Simulation summary

an O vacancy near the interface of orthorhombic Hf0.5Zr0.5O2(100) on amorphous Al2O3, 1.3 Å into the amorphous Al2O3 from interface 1, total charge 0, reaction: the O vacancy + H2 → 2 H on its cations | r2SCAN meta-GGA (remark: one path at one site in one model; the H2 is bound to the site; not checked against measurements) | reverse barrier: 2.17 eV
WC-type tantalum nitride, V(N)-mediated As(N) diffusion, path: the lowest for long-range travel within one plane | RPBE (remark: a doubtful electronic state; not checked against measurements) | diffusion energy barrier: 4.67 eV
amorphous Ga-Zn oxide (Ga:Zn = 5:1), O atom (bonded to 2 Ga and 1 Zn; 2.85 Å from the defect) at an O vacancy holding one H (charge +1; as H on metal; the missing O was bonded to 3 Ga; nearest metals Ga at 1.9 Å, Ga at 2.0 Å, Ga at 2.1 Å, Ga at 3.0 Å and Ga at 3.5 Å) | r2SCAN meta-GGA (remark: such values missed their lab check; a learned potential made the glass) | ¹⁷O NMR quadrupolar coupling parameter C_Q: 5.40 MHz | electric field gradient asymmetry parameter: 0.40
cassiterite (tin dioxide), Zn(Sn)–Ta(Sn) complex, in its lowest form at each charge | DD-r²SCAN (remark: the supercell may bias an open shell's anisotropy; not checked against measurements) | slope of the defect formation energy versus biaxial strain in the (001) plane (tensile positive) for charge state 0: -40 meV/% | ∂E_form/∂ε for [100] uniaxial loading with free lateral relaxation, tensile strain positive, charge 0: -8 meV/%
(100) HfF4 with one additional HfF4 unit, reaction Hf* + 4 F* + 2 H(Me2amd)(g) → HfF2(Me2amd)2(g) + 2 HF(g) (Me2amd = N,N'-dimethylacetamidinate) at the added Hf atom (originally bonded to 6 F), 1.52 nm² cell | r²SCAN+rVV10 (remark: this method missed its lab check on which materials etch) | net reaction energy per atom removed: 2.76 eV
bare zinc-blende ZnS(110), C atom (bonded to 3 H and C) of intact adsorbed EtSH, coverage 0.82 per nm² | r²SCAN ΔSCF on r²SCAN+rVV10 geometries (remark: not checked against measurements) | C 1s BE shift referenced to C with 3 H and one C as bonded neighbours in ethanethiol vapour: -0.31 eV | initial-state part of the C 1s shift (relative to C bonded to 3 H and C in gaseous EtSH): 0.85 eV | final-state (screening) part of the C 1s shift (relative to C bonded to 3 H and C in gaseous EtSH): -1.16 eV
amorphous In-Ga-Zn oxide (In:Ga:Zn = 1:3:2), O atom (bonded to 1 Ga and 2 Zn; to 1 Ga and 3 Zn without the defect; 3.18 Å from the defect) at interstitial H (charge -1; as a hydroxyl; nearest metals Ga at 2.4 Å, Zn at 2.4 Å, In at 2.7 Å, Ga at 3.0 Å and Ga at 3.0 Å) | HSE06 on r²SCAN geometries (remark: such values missed their lab check; a learned potential made the glass; metals trap two of the electrons, and in HSE06 such forms are almost never as stable as charge +1) | ¹⁷O NMR quadrupolar coupling parameter C_Q: 3.82 MHz
SiH3(NiPr2) on the hydroxylated (111) surface of cubic bixbyite In2O3, 3.4 bridging OH nm⁻², coverage 0.56 per nm², intact | rev-vdW-DF2//r²SCAN+rVV10 (remark: not checked against measurements; at best metastable, as a reacted form is lower in r2SCAN+rVV10; a bond of the surface opens) | energy of adsorption, negative when adsorption is favorable: -0.75 eV